{"compound": "HI adsorbate on the clean (110) surface of molybdenum", "system": "non-dissociative adsorption, θ = 0.89 nm⁻²", "method": "rev-vdW-DF2", "remark": "the same calculation in r2SCAN+rVV10 missed its lab check; at best metastable, as a reacted form is lower in r2SCAN+rVV10", "E_ad (negative values indicate attraction to the surface) [eV]": -0.92}
{"compound": "bis(bis(trimethylsilyl)amido)germanium adsorbed on bare Cu(111)", "system": "non-dissociative adsorption, θ = 0.67 nm⁻²", "method": "vdW-DF2", "remark": "the same calculation in r2SCAN+rVV10 missed its lab check", "E_ad (negative values indicate attraction to the surface) [eV]": -0.78}
{"compound": "Ni(111) with adsorbed SiH₄", "method": "r2SCAN+rVV10//rev-vdW-DF2", "remark": "the same calculation in rev-vdW-DF2 missed its lab check; some starts fell apart, so it may be short-lived", "adsorption energy, with more negative values meaning stronger binding [eV]": -2.15}
{"compound": "SiI4 adsorbed on bare CoSi2(111), ending in a Si-Co-Si trilayer", "system": "coverage 0.91 per nm², intact", "method": "rev-vdW-DF2", "remark": "not checked against measurements; at best metastable, as a reacted form is lower in r2SCAN+rVV10", "E_ad (negative values indicate attraction to the surface) [eV]": -1.46}
{"compound": "atomic Cl adsorbed on the clean GaN(10-10) surface", "system": "areal density of adsorbates: 1.01 nm⁻²", "method": "rev-vdW-DF2//r2SCAN+rVV10", "remark": "not checked against measurements", "E_ad (negative values indicate attraction to the surface) [eV]": -2.66, "E(adsorbate/surface) − E(surface) − ½E(Cl₂) [eV]": -1.24}
{"compound": "Mo(C₆H₆)₂ on a-SiO₂ with 2.1 Me3SiO and 2.1 OH per nm²", "system": "non-dissociative adsorption, θ = 0.69 nm⁻²", "method": "HSE06-D3//r2SCAN+rVV10", "remark": "not checked against measurements; one small patch, and a learned potential made the glass; the surface is metastable, as it has a lower form", "E_ad (negative values indicate attraction to the surface) [eV]": -0.94}
{"compound": "WOCl3 adsorbed on W(110)", "method": "RPBE//rev-vdW-DF2", "remark": "the same calculation in rev-vdW-DF2 missed its lab check", "adsorption energy, with more negative values meaning stronger binding [eV]": -3.43, "ΔE_f [W(s), HCl(g), H₂O(g), H₂(g) reference] [eV]": -3.85}
{"compound": "InMe3 adsorbed on a free sheet of graphene", "system": "non-dissociative adsorption, θ = 0.77 nm⁻²", "method": "RPBE-D3//r2SCAN+rVV10", "remark": "not checked against measurements", "E_ad (negative values indicate attraction to the surface) [eV]": -0.52}
{"compound": "NO₂ on hydroxylated α-Al₂O₃(0001) with 15.3 bridging OH per nm²", "system": "non-dissociative adsorption, θ = 0.73 nm⁻²", "method": "r2SCAN+rVV10", "remark": "not checked against measurements", "E_ad (negative values indicate attraction to the surface) [eV]": -0.37}
{"compound": "Ta(NMe2)5 adsorbed on amorphous Si3N4 with 4.3 NH2 and 4.3 NH per nm²", "system": "coverage 0.86 per nm², intact", "method": "ωB97M-V//r2SCAN+rVV10", "remark": "not checked against measurements; one small patch, and a learned potential made the glass; the surface is metastable, as it has a lower form", "E_ad (negative values indicate attraction to the surface) [eV]": -1.21}
{"compound": "MoCl5 adsorbed on Si(100)-(2×1), with one NH2 and one H on each dimer, and every NH2 on the same side of the row", "system": "coverage 0.85 per nm², intact", "method": "RPBE-D3//r2SCAN+rVV10", "remark": "not checked against measurements; partly dissociated, with a bond stretched by over 18%; a bond of the surface opens", "E_ad (negative values indicate attraction to the surface) [eV]": -1.51}
{"compound": "EtSH adsorbed on hydroxylated monoclinic HfO2(-111), with 2.3 terminal OH and 2.3 bridging OH per nm²", "system": "non-dissociative adsorption, θ = 0.76 nm⁻²", "method": "RPA+rSE@PBEsol//r2SCAN+rVV10", "remark": "not checked against measurements", "E_ad (negative values indicate attraction to the surface) [eV]": -1.12}
{"compound": "Si-terminated PtSi(011) slab (axes b < a < c) carrying adsorbed CH₂NH", "method": "rev-vdW-DF2", "remark": "this method missed its lab check", "adsorption energy, with more negative values meaning stronger binding [eV]": -2.01, "E_f [CH₄(g)/NH₃(g)/H₂(g) reference] [eV]": 0.39}
{"compound": "GaEt3 adsorbed on bare bixbyite Y2O3(111)", "system": "non-dissociative adsorption, θ = 0.52 nm⁻²", "method": "ωB97M-V//r2SCAN+rVV10", "remark": "not checked against measurements", "E_ad (negative values indicate attraction to the surface) [eV]": -2.55}
{"compound": "CH3F adsorbed on Ir(111), with a quarter layer of O in fcc hollows (2×2)", "system": "coverage 0.98 per nm², intact", "method": "r2SCAN+rVV10", "remark": "not checked against measurements", "E_ad (negative values indicate attraction to the surface) [eV]": -0.49}
{"compound": "CH3CH(CH3)CH3 adsorbed on Al-terminated Al3Ti(110)", "method": "rev-vdW-DF2", "remark": "this method missed its lab check", "adsorption energy, with more negative values meaning stronger binding [eV]": -0.34, "energy of formation from CH₄(g) and H₂(g) [eV]": 1.55}